[SCAN] IrAgNi2Al4 (space group I4mm, tetragonal) (remark: doubtful: it includes the strain energy of another functional's geometry): E_f = -0.7 eV atom⁻¹
[DFT-PBEsol] FeRu4In5 (space group P4/mmm, tetragonal), at a pressure of 7.5 GPa: magnetic moment = 0.2 μ_B/atom
[DFT-HSE06] Al8N4AsP3 (space group Cm, monoclinic), under uniaxial strain of +2.25% in the [010] direction, other dimensions fixed: calculated minimum direct band gap = 0.824 eV, strain energy Es = 5.130 meV atom⁻¹, stress along the uniaxial loading direction (positive for tension) = 4.886 GPa
[rVV10] HfVSe3Te (space group Pm, monoclinic): density of states within about 0.4 eV of the Fermi energy = 0.550 states/eV per atom, spin polarization near EF = 66.27 %, maximum atom-resolved spin moment = 1.392 Bohr magnetons
[HSE06+D3] Ba2SOCl2 (space group C2), on the lattice of Ca2SOCl2: calculated minimum direct band gap = 3.953 eV, directional harmonic mean hole mass ⟨1/mh*⟩⁻¹ = 1.690 m_e
[DFT (LDA)] PdAl2 (space group Fm-3m, cubic), (110) in-plane biaxial strain of -1.5%: density of states within about 0.2 eV of the Fermi energy = 0.377 states/eV per atom, average vF = 10.56 10⁵ m/s, strain energy Es = 4.026 meV atom⁻¹, mean biaxial stress (tension positive) = -2.739 GPa
[DFT (LDA)] MoRh3Al2 (space group P4/mmm, tetragonal): calculated band gap = 0.0 eV
[vdW-DF3-opt1] PtCo3Al4 (space group P4/mmm, tetragonal): density of states within about 0.2 eV of the Fermi energy = 0.334 states/eV per atom
[PET-MAD-S 1.6 (machine-learned potential)] Zr6RuRh (space group I4/mmm, tetragonal): lowest q = 0 optical phonon frequency ν_opt (minus sign if imaginary) = 113.8 cm-1
[DFT-PBEsol] La4Ti3O12 (space group R-3, rhombohedral), (0001) in-plane biaxial strain of -0.8%: strain energy Es = 1.826 meV atom⁻¹, mean biaxial stress (tension positive) = -2.783 GPa
[DFT (LDA)] TiSnSSe3 (space group Cm, monoclinic), (100) in-plane biaxial strain of +1%: density of states within about 0.2 eV of the Fermi energy = 0.357 states/eV per atom
[DFT-HSE06] La4Au3Li (space group Pmm2): density of states within about 0.2 eV of the Fermi energy = 0.710 states/eV per atom